formula & symmetry & theory & remark & result \\
\hline
Ga2Se5 & I4/m & AM05 & doubtful & hole conductivity effective mass (directional harmonic mean) 0.631 m0 \\
orthorhombic Ni₂Sc₂Ge & Immm, #71 & MS1 & - & DOS within ~0.2 eV of EF 0.691 states/eV per atom \\
orthorhombic Ga₂Au₃Cu₃ & Fmmm, #69 & r2SCAN meta-GGA & - & volume per atom 14.7 A^3/atom \\
In4Ga2P3Bi3 & Pmm2 & r2SCAN+D4 & - & DOS within ~0.4 eV of EF 0.089 states/eV per atom \\
rhombohedral Lu₂NS & R3m, #160 & HSE06 hybrid DFT & - & lowest Γ-point phonon frequency excluding acoustic modes (imaginary reported as negative) 112.1 cm-1 \\
trigonal Pb₂BaN₂ & P3̄m1, #164 & HSE06 hybrid DFT & - & volume per atom 22.5 A^3/atom \\
orthorhombic MgLiFrTeSe & C222₁, #20 & PET-MAD-S 1.6+D3(BJ) (machine-learned potential) & - & bulk modulus B 22 GPa \\
monoclinic In₄PAs₃ & C2/m, #12 & DFT (PBEsol) & - & volume per atom 22.0 A^3/atom \\